Formula; Space group; Case; Functional; Remark; Result
(010) Sc2Ru3Al surface; Cmmm; 6.6 Å thin film; PBEsol+SOC; doubtful; DOS within ~0.2 eV of EF 1.198 states/eV per atom
WP2; Cmc21; (100) surface, 4.7 Å film; DFT (PBEsol); doubtful; DOS within ~0.2 eV of EF 0.618 states/eV per atom
(11-20) Co3Ni surface; R-3m; 3.7 Å thin film; hybrid DFT (HSE06); -; "DOS within ~0.2 eV of EF 0.118 states/eV per atom; near-EF spin polarization 70.11 %; maximum local spin moment 2.247 μ_B"
(010) FrCuAs surface; C2/m; 4.1 Å thin film; DFT (r2SCAN); -; DOS within ~0.2 eV of EF 1.167 states/eV per atom
(100) ZrAsS surface; Immm; 8.9 Å thin film; hybrid DFT (HSE06); -; DOS within ~0.2 eV of EF 0.100 states/eV per atom
In2Sn5; Immm; -; hybrid DFT (HSE06); -; DOS within ~0.2 eV of EF 0.464 states/eV per atom
Ti2Co6B; Fm-3m; -; DFT (PBEsol); -; "DOS within ~0.2 eV of EF 0.842 states/eV per atom; near-EF spin polarization 10.12 %; G_VRH 114.3 GPa; Young's modulus (Voigt–Reuss–Hill average) 293.0 GPa; C11 364.1 GPa; C12 154.1 GPa"
(11-20) BaHfAu2Ga2 surface; P-6m2; 4.4 Å thin film; DFT (r2SCAN); -; DOS within ~0.2 eV of EF 0.638 states/eV per atom